Calculated properties

We ran DD-PBE0 on HSE06 geometries on the (Bi<sub>Si</sub>–Si<sub>i</sub>) defect complex in Si (charge 0, spin 1/2, about Cs symmetry, nucleus: Si with 4 Si at 2.29 to 2.45 Å and 1 Bi at 3.06 Å, part of the defect, 3.06 Å from the atom with the most spin) and found that its N↑ − N↓ in the atom's Voronoi cell is 0.054 electrons. We ran DD-PBE0 on HSE06 geometries on the (S<sub>O</sub>–Zr<sub>Hf</sub>) defect complex in monoclinic HfO<sub>2</sub> [P2<sub>1</sub>/c] (charge +1, spin 1/2, on the O site with 3 Hf at a mean 2.08 Å, about C1 symmetry, nucleus: Hf with 6 O at 2.06 to 2.18 Å and 1 S at 2.44 Å, 2.44 Å from the atom with the most spin) (remark: this charge is never the stable one) and found that its N↑ − N↓ in the atom's Voronoi cell is -0.002 electrons. We ran r2SCAN on HSE06 geometries on C on Si's site next to P on Si's site in 4H-SiC [P63mc] (4H polytype, charge 0, spin 1/2, on the quasi-cubic site of Si and the quasi-cubic site of Si, about C1 symmetry, nucleus: C with 1 P at 1.71 Å and 2 Si at 1.82 to 1.83 Å, 2.64 Å from the atom with the most spin) (remark: this charge is never the stable one) and found that its N↑ − N↓ in the atom's Voronoi cell is 0.037 electrons. When Hf on Al's site next to Mg on Al's site in alpha-Al2O3 [R-3c] (charge +1, spin 1/2, about C1 symmetry, nucleus: Al with 6 O at 1.85 to 1.95 Å, 3.28 Å from the atom with the most spin) is calculated with DD-PBE0 on HSE06 geometries, the N↑ − N↓ in the atom's Voronoi cell is -0.001 electrons.